DFT results

Q: What does PBEsol give for ZrTiPd2Si4 [Pm]?
A: The lattice constant a is 4.842 Å, the lattice constant b is 3.737 Å, the lattice constant c is 6.725 Å, the density is 6.335 g/cm³, the mean distance to the nearest neighbour is 2.474 Å and the β of the conventional cell is 90.31 °.

Q: What does HSE06 give for Z phase (NbCrN)?
A: The elastic constant C33 is 524.8 GPa, the elastic constant C44 is 144.4 GPa, the Poisson's ratio (Hill average) is 0.245, the longitudinal speed of sound in a polycrystal is 8.461 km/s, the transverse speed of sound in a polycrystal is 4.917 km/s and the elastic Debye temperature is 733.0 K.

Task: estimate the PBEsol+DMFT result for CrTe3Se8 [P-3m1].
Answer: largest lasting moment of a d shell in the paramagnet 2.920 μB and largest instantaneous moment of a d shell 3.229 μB

Q: What does rVV10 give for C14H14N4O4 [P-1] ((001) biaxial strain, ε = -1.5%)?
A: The energy relative to the unstrained cell is 0.261 meV/atom and the mean in-plane stress, positive in tension is -0.286 GPa.

Task: estimate the MACE-MPA-0 (machine-learned potential) result for Ba4IrSe6 [R-3c].
Answer: formation energy -1.49 eV/atom

Task: estimate the PBEsol result for LiZrRhSn [F-43m].
Answer: formation energy -0.80 eV/atom

Task: estimate the PBEsol result for CaO6Br2 [C2/c].
Answer: hole mass (harmonic mean over directions) 1.906 m_e, shear modulus (Hill average) 15.03 GPa, Young's modulus (Hill average) 39.01 GPa, Poisson's ratio (Hill average) 0.298 and longitudinal speed of sound in a polycrystal 3.771 km/s

Task: estimate the PBEsol result for LaMnSbO6 [P312] (P = 6 GPa).
Answer: change in volume -3.740 %

Q: What does revTPSS give for LaScRu2O6 [R3]?
A: The density of states within about 0.2 eV of the Fermi level is 0.469 states/eV per atom, the spin polarisation near the Fermi level is -92.94 % and the largest spin moment on one atom is 0.843 μB.

Q: What does PBEsol+DMFT give for VSeTe [P-3m1]?
A: The theoretical band gap is 0.00 eV.

Task: estimate the PBEsol result for VNi2Al [P4/mmm] ((001) biaxial strain, ε = -1%) (remark: without LO-TO splitting).
Answer: highest zone-center phonon 336 cm-1

Task: estimate the PBEsol result for Ti4NO [I4_1md].
Answer: density of states within about 0.4 eV of the Fermi level 0.547 states/eV per atom

Q: What does r2SCAN give for Ti5Ga [Cmmm]?
A: The bulk modulus is 118 GPa.

Q: What does r2SCAN give for Sc3InAlN5 [R3m] (P = 4 GPa)?
A: The theoretical band gap is 1.27 eV.

Task: estimate the PBEsol result for Hg3ZnSTe3 [R3m].
Answer: lattice constant a 8.816 Å, lattice constant c 10.79 Å, density 7.424 g/cm³ and mean distance to the nearest neighbour 2.559 Å

Task: estimate the BLYP result for Sc4IrCo [P4/mmm].
Answer: magnetic moment 0.10 μB/atom